DFT results

BaPd3Sn2 in P6mm
functional: DFT-r2SCAN
electrons per atom (filled shells, Ba 5p): 6.0
band centre from the Fermi level (filled shells, Ba 5p): -14.19 eV
electrons per atom (filled shells, Pd 4d): 9.4
band centre from the Fermi level (filled shells, Pd 4d): -3.40 eV
electrons per atom (filled shells, Sn 5s): 1.4
band centre from the Fermi level (filled shells, Sn 5s): -8.15 eV

K2TlAgCl6 in P21/c
functional: r2SCAN+rVV10
electrons per atom (filled shells, K 3p): 6.0
band centre from the valence band top (filled shells, K 3p): -12.23 eV
electrons per atom (filled shells, Tl 6s): 1.1
band centre from the valence band top (filled shells, Tl 6s): -6.52 eV
electrons per atom (filled shells, Tl 6p): 1.3
electrons per atom (filled shells, Ag 4d): 9.8

PoS in P1
functional: r2SCAN+rVV10
electrons per atom (filled shells, Po 6p): 3.7
band centre from the valence band top (filled shells, Po 6p): -2.86 eV
electrons per atom (filled shells, S 3p): 4.4
band centre from the valence band top (filled shells, S 3p): -3.42 eV

Ni5CuAl6 in Cmmm
functional: DFT-r2SCAN
electrons per atom (filled shells, Ni 3d): 9.0
band centre from the Fermi level (filled shells, Ni 3d): -2.39 eV
electrons per atom (filled shells, Cu 3d): 9.7
band centre from the Fermi level (filled shells, Cu 3d): -4.23 eV
electrons per atom (filled shells, Al 3p): 2.4
band centre from the Fermi level (filled shells, Al 3p): -4.58 eV

BaSr2Y2Cu2PtO10 in Cm
functional: r2SCAN+U
electrons per atom (filled shells, Pt 5d): 7.6
band centre from the valence band top (filled shells, Pt 5d): -3.82 eV
electrons per atom (filled shells, O 2p): 5.1
band centre from the valence band top (filled shells, O 2p): -2.53 eV

L21 ScCu2Ga
functional: DFT-r2SCAN
electrons per atom (filled shells, Sc 3d): 2.1
band centre from the Fermi level (filled shells, Sc 3d): -2.29 eV
electrons per atom (filled shells, Cu 3d): 9.7
band centre from the Fermi level (filled shells, Cu 3d): -3.41 eV
electrons per atom (filled shells, Ga 4s): 1.3
band centre from the Fermi level (filled shells, Ga 4s): -7.03 eV

MnAgAu2 in I-4m2
functional: DFT-r2SCAN
electrons per atom (filled shells, Mn 3d): 5.4
band centre from the Fermi level (filled shells, Mn 3d): -3.64 eV
electrons per atom (filled shells, Ag 4d): 9.8
band centre from the Fermi level (filled shells, Ag 4d): -5.00 eV
electrons per atom (filled shells, Au 5d): 9.7
band centre from the Fermi level (filled shells, Au 5d): -4.75 eV

Ca2Co2Ir3B4 in Fmmm
functional: DFT-r2SCAN
electrons per atom (filled shells, Co 3d): 7.9
band centre from the Fermi level (filled shells, Co 3d): -2.10 eV
electrons per atom (filled shells, Ir 5d): 8.0
band centre from the Fermi level (filled shells, Ir 5d): -3.22 eV
electrons per atom (filled shells, B 2p): 2.7
band centre from the Fermi level (filled shells, B 2p): -3.90 eV

MnCr2VTe6 in R3
functional: r2SCAN+rVV10
electrons per atom (filled shells, Te 5s): 1.8
band centre from the Fermi level (filled shells, Te 5s): -11.37 eV
electrons per atom (filled shells, Te 5p): 4.5
band centre from the Fermi level (filled shells, Te 5p): -2.99 eV

SrCaPdAu in F-43m
functional: DFT-r2SCAN
electrons per atom (filled shells, Pd 4d): 9.7
band centre from the Fermi level (filled shells, Pd 4d): -2.66 eV
electrons per atom (filled shells, Au 5d): 9.9
band centre from the Fermi level (filled shells, Au 5d): -4.82 eV

Sb2S3 in P-1
functional: r2SCAN+rVV10
electrons per atom (filled shells, Sb 5s): 1.8
band centre from the valence band top (filled shells, Sb 5s): -8.20 eV
electrons per atom (filled shells, Sb 5p): 2.4
electrons per atom (filled shells, S 3p): 4.6
band centre from the valence band top (filled shells, S 3p): -2.32 eV

MoIr5 in Cmmm
functional: DFT-r2SCAN
electrons per atom (filled shells, Mo 4d): 5.1
band centre from the Fermi level (filled shells, Mo 4d): -3.85 eV
electrons per atom (filled shells, Ir 5d): 7.8
band centre from the Fermi level (filled shells, Ir 5d): -3.82 eV

MgNb3Ir4 in P4/mmm
functional: DFT-r2SCAN
electrons per atom (filled shells, Nb 4d): 4.1
band centre from the Fermi level (filled shells, Nb 4d): -2.89 eV
electrons per atom (filled shells, Ir 5d): 8.0
band centre from the Fermi level (filled shells, Ir 5d): -3.11 eV

Th3PuN6 in P-1
functional: DFT-r2SCAN
electrons per atom (filled shells, Th 6d): 1.7
band centre from the valence band top (filled shells, Th 6d): -2.66 eV
electrons per atom (filled shells, Th 5f): 0.6
band centre from the valence band top (filled shells, Th 5f): -1.75 eV
electrons per atom (filled shells, Pu 6d): 1.8
band centre from the valence band top (filled shells, Pu 6d): -3.04 eV

Ba2AgAu3Sb4 in P-4m2
functional: r2SCAN+rVV10
electrons per atom (filled shells, Ba 5p): 6.0
band centre from the Fermi level (filled shells, Ba 5p): -13.89 eV
electrons per atom (filled shells, Ag 4d): 9.9
band centre from the Fermi level (filled shells, Ag 4d): -4.95 eV
electrons per atom (filled shells, Au 5d): 9.7
band centre from the Fermi level (filled shells, Au 5d): -4.94 eV

Cu6TaVS8 in P-4m2
functional: DFT-r2SCAN
electrons per atom (filled shells, Cu 3d): 9.7
band centre from the valence band top (filled shells, Cu 3d): -2.30 eV
electrons per atom (filled shells, Ta 5d): 4.0
electrons per atom (filled shells, V 3d): 3.9
band centre from the valence band top (filled shells, V 3d): -2.95 eV
electrons per atom (filled shells, S 3p): 4.7

Y6IrS4 in Cmcm
functional: DFT-r2SCAN
electrons per atom (filled shells, Y 4d): 2.1
band centre from the Fermi level (filled shells, Y 4d): -3.13 eV
electrons per atom (filled shells, Ir 5d): 8.0
band centre from the Fermi level (filled shells, Ir 5d): -2.48 eV
electrons per atom (filled shells, S 3p): 4.7
band centre from the Fermi level (filled shells, S 3p): -5.33 eV

Nd2B8O15 in P2/c
functional: DFT-r2SCAN
electrons per atom (filled shells, Nd 5d): 1.1
band centre from the valence band top (filled shells, Nd 5d): -2.83 eV
electrons per atom (filled shells, B 2p): 1.1
band centre from the valence band top (filled shells, B 2p): -6.09 eV
electrons per atom (filled shells, O 2p): 4.9
band centre from the valence band top (filled shells, O 2p): -3.53 eV

NbNiGa in P-6m2
functional: DFT-r2SCAN
electrons per atom (filled shells, Ga 4p): 2.4
band centre from the Fermi level (filled shells, Ga 4p): -3.21 eV

Pt3Ga2S2 in R-3m
functional: DFT-r2SCAN
electrons per atom (filled shells, S 3p): 4.3
band centre from the Fermi level (filled shells, S 3p): -5.11 eV

HfTi2Ga in P4/mmm
functional: DFT-r2SCAN
electrons per atom (filled shells, Hf 5d): 3.2
band centre from the Fermi level (filled shells, Hf 5d): -1.81 eV
electrons per atom (filled shells, Ti 3d): 2.9
band centre from the Fermi level (filled shells, Ti 3d): -1.31 eV
electrons per atom (filled shells, Ga 4s): 1.1
band centre from the Fermi level (filled shells, Ga 4s): -7.09 eV

La6As3P2Te in C2/m
functional: r2SCAN+rVV10
electrons per atom (filled shells, La 5d): 1.9
electrons per atom (filled shells, La 4f): 0.2
band centre from the Fermi level (filled shells, La 4f): -1.97 eV
electrons per atom (filled shells, As 4s): 1.5
band centre from the Fermi level (filled shells, As 4s): -10.22 eV
electrons per atom (filled shells, As 4p): 3.8

PdAgGa3 in C2/m
functional: DFT-r2SCAN
electrons per atom (filled shells, Pd 4d): 9.3
band centre from the Fermi level (filled shells, Pd 4d): -3.92 eV
electrons per atom (filled shells, Ag 4d): 9.8
band centre from the Fermi level (filled shells, Ag 4d): -5.29 eV
electrons per atom (filled shells, Ga 4s): 1.1
band centre from the Fermi level (filled shells, Ga 4s): -6.70 eV

Zn3AsI2Cl in Pm
functional: r2SCAN+rVV10
electrons per atom (filled shells, Zn 3d): 10
band centre from the valence band top (filled shells, Zn 3d): -6.84 eV
electrons per atom (filled shells, As 4s): 1.8
band centre from the valence band top (filled shells, As 4s): -10.47 eV
electrons per atom (filled shells, As 4p): 4.6
band centre from the valence band top (filled shells, As 4p): -1.98 eV

CaEu2(BO3)2 in C2/m
functional: DFT-r2SCAN
electrons per atom (filled shells, Eu 5d): 0.8
band centre from the valence band top (filled shells, Eu 5d): -6.45 eV
electrons per atom (filled shells, Eu 4f): 7.0
band centre from the valence band top (filled shells, Eu 4f): -0.20 eV
electrons per atom (filled shells, B 2p): 1.0
band centre from the valence band top (filled shells, B 2p): -8.13 eV

LaHfGe in I4/mmm
functional: DFT-r2SCAN
electrons per atom (filled shells, La 5d): 2.1
band centre from the Fermi level (filled shells, La 5d): -1.64 eV
electrons per atom (filled shells, La 4f): 0.1
band centre from the Fermi level (filled shells, La 4f): -1.26 eV
electrons per atom (filled shells, Hf 5d): 2.9
band centre from the Fermi level (filled shells, Hf 5d): -1.75 eV

Y2NiAl6Si4 in R-3m
functional: DFT-r2SCAN
electrons per atom (filled shells, Si 3p): 3.2
band centre from the Fermi level (filled shells, Si 3p): -3.32 eV

CoNi2Sn4 in R-3m
functional: DFT-r2SCAN
electrons per atom (filled shells, Sn 5p): 2.7
band centre from the Fermi level (filled shells, Sn 5p): -3.61 eV

Sc2Fe5C4 in Fmmm
functional: DFT-r2SCAN
electrons per atom (filled shells, Sc 3d): 1.9
band centre from the Fermi level (filled shells, Sc 3d): -2.69 eV
electrons per atom (filled shells, Fe 3d): 6.6
band centre from the Fermi level (filled shells, Fe 3d): -2.95 eV
electrons per atom (filled shells, C 2p): 3.4
band centre from the Fermi level (filled shells, C 2p): -5.34 eV

Cr2TaTe6 in C2/m
functional: r2SCAN+rVV10
electrons per atom (filled shells, Cr 3d): 4.9
band centre from the Fermi level (filled shells, Cr 3d): -1.94 eV
electrons per atom (filled shells, Ta 5d): 3.9
band centre from the Fermi level (filled shells, Ta 5d): -2.87 eV
electrons per atom (filled shells, Te 5s): 1.8
band centre from the Fermi level (filled shells, Te 5s): -11.07 eV

Ba4Sb2O in P21/m
functional: r2SCAN+rVV10
electrons per atom (filled shells, O 2p): 5.2
band centre from the valence band top (filled shells, O 2p): -3.03 eV

Cs3LaY2S6 in C2/m
functional: r2SCAN+rVV10
electrons per atom (filled shells, S 3p): 5.0
band centre from the valence band top (filled shells, S 3p): -1.18 eV